First-principles data

- β-Si3N4 (0001) with surface densities of 6.0 nm⁻² for OH and 6.0 nm⁻² for NH, N atom (in C16H40N4Ta, which has no bond to the surface; bonded to C and Ta) of reacted Ta(NtBu)(NEt2)3 (turned into C16H40N4Ta (with H from the slab, with no bond to the surface)), coverage 0.67 per nm²: HSE06 ΔSCF on r²SCAN+rVV10 geometries (remark: its lab check passed, but had no case like this; the surface is metastable, as it has a lower form; other products may be lower) EB(N 1s) (adsorbate-free surface E_vac = 0, calibrated to one experimental line) 402.94 eV, N 1s chemical shift referenced to the substrate's own N 1s line 0.03 eV